First-principles data

Fe₂AlB₂ MAB phase was studied in SevenNet-l3i5 (machine-learned potential), where its E_f equals -0.44 eV/atom.

Within AM05, orthorhombic CoNiGeSi in Pmm2, #25 is found to have an E_f of -0.39 eV/atom.

Within optB88-vdW, trigonal ZrSiGe₂ in P3m1, #156 (remark: doubtful: it includes the strain energy of another functional's geometry) is found to have an E_f of -0.06 eV/atom.

Within DFT (PBEsol), monoclinic In₄GaPSb₄ in Cm, #8 is found to have an E_f of -0.09 eV/atom.

orthorhombic TeMoO₆ in Cmcm, #63 was studied in DFT (PBE) (remark: doubtful), where its E_f equals -1.30 eV/atom.

Within DFT (PBEsol), tetragonal Hf₂TiN₂O in I4/mmm, #139 is found to have an E_f of -2.04 eV/atom.

Within MACE-MPA-0 (machine-learned potential), hexagonal FeVN₂Cl₂ in P6̄m2, #187 (remark: doubtful: it includes the strain energy of another functional's geometry) is found to have an E_f of -0.29 eV/atom.

cubic PtCuNi in F4̄3m, #216 was studied in DFT (PBEsol), where its E_f equals 0.43 eV/atom.

Within DFT (PBE), HgZn5S6 in P3m1 is found to have an E_f of -0.70 eV/atom.

orthorhombic Zr₂CN in Imma, #74 was studied in PET-MAD-S 1.6 (machine-learned potential), where its E_f equals -1.58 eV/atom.

Within DFT (PBEsol), orthorhombic SrSnHf₂O₆ in Pmm2, #25 is found to have an E_f of -3.04 eV/atom.

Within DFT (PBE), AgAu2Sn in F-43m is found to have an E_f of -0.03 eV/atom.

trigonal TiTaAlC in P3̄m1, #164 (P-3m1 order with 17% unlike pairs) was studied in r2SCAN meta-GGA (remark: doubtful: it includes the strain energy of another functional's geometry), where its E_f equals -0.74 eV/atom.

Within DFT (PBE), cubic WCo₂ in Fd3̄m, #227 (remark: doubtful) is found to have an E_f of 0.03 eV/atom.

Within PET-OMAD-S (machine-learned potential), AlB7P8 in P-6m2 (remark: doubtful: it includes the strain energy of another functional's geometry) is found to have an E_f of 0.31 eV/atom.

Within DFT (PBE), triclinic In₄PAsSb₂ in P1, #1 is found to have an E_f of -0.15 eV/atom.

Within DFT (PBEsol), tetragonal Ge₂HfSnO₆ in P4/mmm, #123 is found to have an E_f of -1.61 eV/atom.

Within PET-OMat-S (machine-learned potential), trigonal Ni₃AgInBi in P3m1, #156 is found to have an E_f of 0.10 eV/atom.

Within PET-OMAD-S (machine-learned potential), PbGeP2 in I-42d is found to have an E_f of 0.12 eV/atom.

In the lab, ScN (Fm-3m) shows a formation enthalpy of -75 kcal/mol (298 K). rock salt scandium(III) nitride in Fm3̄m, #225 was studied in DFT (PBEsol), where its E_f equals -2.11 eV/atom.

Within DFT (PBE), orthorhombic Hf₂MoMnAl₂ in Amm2, #38 is found to have an E_f of -0.34 eV/atom.

Within DFT (PBEsol), monoclinic Zn₂ScAl₃O₈ in Cm, #8 (remark: doubtful: it includes the strain energy of another functional's geometry) is found to have an E_f of -2.64 eV/atom.

orthorhombic CuGaS₂ (copper thiogallate) in Amm2, #38 was studied in LAK (remark: doubtful: it includes the strain energy of another functional's geometry), where its E_f equals -0.70 eV/atom.

Within DFT (PBEsol), Rb3NbO8 in I-42m is found to have an E_f of -1.44 eV/atom.